| crystal | theory | d(Mo–O) at the transition state for the bond being cleaved [Å] | ν‡ (magnitude of the imaginary frequency, fixed slab) [cm-1] | net QTAIM charge on the adsorbate in the transition state [e] | zero-point vibrational energy correction to the forward reaction barrier [eV] |
|---|---|---|---|---|---|
| surface reaction MoO(ads) → Mo(ads) + O(ads) on Mo(111) | rev-vdW-DF2 | 3.62 | 109 | -0.99 | -0.01 |